With DFT-r2SCAN, we obtain for monoclinic Cd4Se2STe [No. 8] a hole mass (harmonic mean over directions) of 0.284 m_e and an energy of mixing from Cd4Se3Te and Cd4S3Te in the Cm structure of 3.507 meV/atom.

Calculations on the neutral Zn_In defect in monoclinic Mg-Zn-In compound Mg5ZnIn2 [No. 12] (32-atom supercell, referenced to the pure elements) with MS-PBEl (remark: doubtful: it includes the strain energy of another functional's geometry) yield a defect formation energy of 0.2 eV.

With DFT-PBEsol, we obtain for rhombohedral Au-Zn compound Au3Zn [No. 166] an elastic constant C33 of 227.8 GPa, an elastic constant C44 of 28.02 GPa and a Poisson's ratio (Hill average) of 0.427.

Calculations on trigonal Ga3N2As [No. 156] with DFT-r2SCAN yield a lattice constant a of 3.438 Å and a lattice constant c of 17.19 Å.

Calculations on Ba3FeRuO8 [R3m] with WC yield a spin polarisation near the Fermi level of 21.75 % and a largest spin moment on one atom of 2.802 μB.

Calculations on monoclinic magnesium copper indium selenide (Mg2CuInSe4) [No. 8] with DFT-r2SCAN yield a theoretical widest gap near the Fermi level of 0.232 eV and a theoretical gap between filled and empty levels of 0.232 eV.

Calculations on monoclinic Rb6Tl3As2P [No. 5] with DFT-r2SCAN yield a density of 4.590 g/cm³, a mean distance to the nearest neighbour of 3.177 Å, a lattice constant a of 10.30 Å, a lattice constant b of 13.26 Å, a lattice constant c of 6.975 Å and a β of the conventional cell of 96.94 °.

Calculations on CuAu-I-type MnNi with BEEF-vdW yield a net moment of 2.2 μB/atom.

With DFT-HSE06, we obtain for tetragonal Y-Ir-Ga compound Y2IrGa [No. 123] a density of states within about 0.4 eV of the Fermi level of 0.406 states/eV per atom.

With HLE17, we obtain for a (100)-oriented surface of tetragonal Mn-Ni-Zn compound MnNi2Zn [No. 139] (film 7.5 angstroms in thickness) a density of states within about 0.2 eV of the Fermi level of 0.398 states/eV per atom, a spin polarisation near the Fermi level of -32.55 % and a largest spin moment on one atom of 4.186 μB.

With DFT-r2SCAN, we obtain for a (110)-oriented surface of tetragonal ZnBr2 (zinc bromide) [No. 122] (film 10.2 angstroms in thickness) an ionization energy of 7.4 eV.

With DFT-r2SCAN, we obtain for monoclinic Rb2Cu2Mn2TeS3 [No. 5] (remark: not the ground state; doubtful) a hole mass (harmonic mean over directions) of 0.687 m_e.

Calculations on a (100)-oriented surface of scheelite-type cesium pertechnetate [No. 88] (film 9.0 angstroms in thickness) with AM05 yield an electron affinity of 3.6 eV.

With DFT-r2SCAN, we obtain for a (010)-oriented surface of orthorhombic GeS2 (germanium disulfide) [No. 43] (film 9.4 angstroms in thickness) an ionization energy of 6.5 eV.

Calculations on hexagonal W-Co-Ni-Al compound W3CoNiAl3 [No. 190] with DFT-PBEsol yield an energy of formation of 0.0 eV/atom.

With DFT-PBEsol, we obtain for the neutral v_Sc defect in cubic magnesium scandium carbide (Mg2Sc6C) [No. 225] (calculated in a cell of 36 atoms) a density of states within about 0.4 eV of the Fermi level of 1.196 states/eV per atom.

Calculations on monoclinic Mg2Zn8Se2Te5S3 [No. 6] with SevenNet-l3i5 (machine-learned potential) yield a transverse speed of sound in a polycrystal of 2.027 km/s and an elastic Debye temperature of 228.0 K.

Calculations on Ti2Co3Ir [Pmn21] with DFT-r2SCAN yield a theoretical band gap of 0.0 eV.

Calculations on the neutral S_Sb defect (site 2 of 2) in a sheet of Sb2S3 (antimony trisulfide) (S-rich limit, 30-atom supercell) with DFT-HSE06 (remark: doubtful: it includes the strain energy of another functional's geometry) yield a defect formation energy of 2.1 eV.

With DFT-PBEsol, we obtain for Ba2SnSiS6 [C2] a theoretical band gap of 1.8 eV.

With MACE-MPA-0 (machine-learned potential), we obtain for CaNbO3 [R3c] an energy of formation of -2.9 eV/atom.

With DFT-r2SCAN, we obtain for a (100)-oriented surface of tetragonal Ba-Ca-Au compound BaCa2Au2 [No. 139] (film 4.8 angstroms in thickness) a work function of 2.3 eV.

Calculations on a (100)-oriented surface of tetragonal zirconium molybdenum germanide (Zr2MoGe2) [No. 127] (film 10.2 angstroms in thickness) with PBEsol+DMFT yield a largest lasting moment of a d shell in the paramagnet of 0.267 μB, a largest instantaneous moment of a d shell of 1.807 μB and a mass enhancement of the quasiparticles of 1.087.

With optB86b-vdW, we obtain for a (111)-oriented surface of L12 CoPt3 (film 8.8 angstroms in thickness) a density of states within about 0.2 eV of the Fermi level of 1.564 states/eV per atom, a spin polarisation near the Fermi level of -47.90 % and a largest spin moment on one atom of 1.996 μB.